Calculated properties

Formula; Symmetry; Case; Theory; Remark; Result
Si(100)-(2×1), with one OH and one H on each dimer, and every OH on the same side of the row; -; reaction O-H* + MgCp2 → O-Mg(C5H5)* + CpH (first ligand exchange), 1.18 nm² cell; r²SCAN+rVV10; its k-points omit Γ, so the gap may be too wide; lowest unoccupied level of the slab (after the step, with any gaseous product gone, relative to vacuum) -3.66 eV
the aqueous conversion of [Co(SO4)(OH)(H2O)4]⁻ (octahedral, quartet, ligand bound by 1 sulfuryl O) to [Co(SO4)(OH)(H2O)3]⁻ (trigonal bipyramidal, quartet, ligand bound by 1 sulfuryl O); -; "balanced by liquid water; ligand, in any protonation state: sulfate"; PBE0-D3(BJ)/SMD//B3LYP-D4 with no outer waters; not checked against measurements; standard Gibbs energy change at 25 °C -1.8 kJ/mol
reaction SO2Br(g) + e⁻ → SO2⁺(g) + Br(g) + 2e⁻; -; -; PBE0-D3(BJ)//ωB97X-D3(BJ); not checked against measurements; thermochemical threshold energy at 0 K 12.53 eV
polar orthorhombic (Pca21) HfO2 with Sn on 6.25% of the cation sites and uncompensated vacancies on 1.56% of the O sites; -; stress-free, one quasi-random Hf30Sn2O63 cell; DFT-LDA; not checked against measurements; "mean static permittivity (at fixed strain) 21.6; mean optical permittivity 5.27; static permittivity along the long axis a (at fixed strain) 19.4; static permittivity along b (at fixed strain) 23.3; static permittivity along the polar axis c (at fixed strain) 22.1"
gaseous CuCl(C2Me2); -; name: (2-butyne)chlorocopper; ωB97M-V//ωB97X-D3(BJ); -; "C 2p share of the extra electron's orbital in the relaxed anion 62 %; Cu 4s share of the extra electron's orbital in the relaxed anion 15 %; C 2s share of the extra electron's orbital in the relaxed anion 7 %; H 1s share of the extra electron's orbital in the relaxed anion 7 %; share of the extra electron's orbital in the relaxed anion that lies outside the free atoms' occupied shells 6 %; root-mean-square radius of the extra electron's orbital in the relaxed anion 2.0 Å"
copper dialuminide; I4/mcm, tetragonal; Mn-on-Cu substitution, element-rich limits at μ_i = μ_i(pure element) or where a vacancy formation energy reaches zero, other compounds neglected; RPBE on r²SCAN geometries; not checked against measurements; "solution energy (Cu-rich, Mn from bulk Mn) 0.27 eV; solution energy (Al-rich, Mn from bulk Mn) -0.18 eV"
freestanding ZrO2 membrane with (010) faces and 6 cation layers, derived from the monoclinic P21/c polymorph; -; H2O coverage of 3 per 27 Å² on each side; r²SCAN+rVV10; "not checked against measurements; some molecules are loosely bound and turn easily; sensitive to the arrangement of H"; "magnitude of the difference between its faces' vacuum levels 0.02 eV; change in ionisation energy from the bare film (from the bulk band edge, mean of both faces) -2.31 eV"
clean (110) facet of Mo; -; "Mo(CO)6 adsorbed on a full inhibitor layer of trimethoxy(phenyl)silane (bound by SiPh(OMe)3 → SiC9H13O3* + ½ H2; 1.3 per nm²), less one molecule per cell,, 1.54 nm² supercell, gas pressure 10 Pa"; transition-state theory on r²SCAN+rVV10; "not checked against measurements; the adsorbed molecule has taken so much charge that it has all but reacted; with estimated vibrations"; log10 of the equilibrium fractional coverage by the intact molecule, ignoring reactions (250 °C) 0.0
free pair of neutral arsenic and bismuth atoms; -; projectile: As, target: Bi at rest, energy: lab frame, scattering: classical, potential: repulsive part, state: lowest found; scalar-relativistic r²SCAN; not checked against measurements; "nuclear stopping cross section (at 136 eV) 271 eV Å²; nuclear stopping cross section (at 408 eV) 526 eV Å²; nuclear stopping cross section (at 1359 eV) 1000 eV Å²; nuclear stopping cross section (at 4076 eV) 1640 eV Å²"
an extra Mo atom in amorphous Zr2Al2O7; -; charge +3, mean over cells; r2SCAN meta-GGA; "not checked against measurements; a learned potential made the glass; a lower path may be missing; a saddle is unconfirmed"; barrier to migrate 10 Å from its lowest site 5.87 eV
methylated amorphous SiO2 (a model of SiOCH), with 2.8 Si-CH3 and 1.4 OH per nm²; -; tetraisopropoxohafnium adsorbed, 1.45 nm² cell, gas at 10 Pa; transition-state theory on rev-vdW-DF2//r²SCAN+rVV10; "not checked against measurements; one patch of a glass that a learned potential made; the slab may have a lower form"; log10 of the equilibrium fractional coverage by the intact molecule, ignoring reactions (250 °C) -7.7
CH3C(CH)OH adsorbed on the Ni (111) facet; -; -; optB88-vdW//rev-vdW-DF2; the same calculation in rev-vdW-DF2 missed its lab check; formation energy (against CH4(g), H2O(g) and H2(g)) 2.63 eV
gaseous VOF3 in the saturated vapor over solid VOF3; -; layered structure, space group P21/c, 4 formula units per primitive cell; r²SCAN-D4//rev-vdW-DF2; "the same calculation in rev-vdW-DF2 missed its lab check on differences between like compounds; melting and decomposition are ignored; the volume may be wrong, to judge by measurements"; mole fraction (at the temperature where the vapor pressure is 1 Torr) 1
gas-phase reaction Zn(iPr)Cl → ZnCl + iPr; -; -; a collision-limit estimate on r²SCAN-D4//PBE0-D3(BJ); not checked against measurements; "log10 of an upper bound on the high-pressure rate constant in s⁻¹ (200 °C) -8.2; log10 of an upper bound on the high-pressure rate constant in s⁻¹ (300 °C) -3.5; log10 of an upper bound on the high-pressure rate constant in s⁻¹ (400 °C) -0.2"
OH/H-terminated Ge(100)-(2×1) (one of each per dimer, all OH on the same side of the dimer row); -; band of the O-H stretch of OH bonded to Ge (4 modes per cell) at the reacting site before the step O-H* + SiMe3(NMe2) → O-SiMe3* + HNMe2, in-plane cell area of 1.3 nm²; DFT (PBEsol); "not checked against measurements; rough, from few k-points"; infrared intensity (per cell, summed over both in-plane directions) 170 km/mol
surface dissociation step CCCC(ad) → 2 C2(ad) on ruthenium(0001); -; -; rev-vdW-DF2; the barrier may be too low, as DFT didn't follow the whole path; "C-C distance in the transition state (breaking bond) 2.04 Å; magnitude of the transition state's imaginary frequency (rigid slab) 303 cm-1; net Bader charge on the adsorbate in the transition state -1.63 e; zero-point correction to the forward barrier -0.05 eV"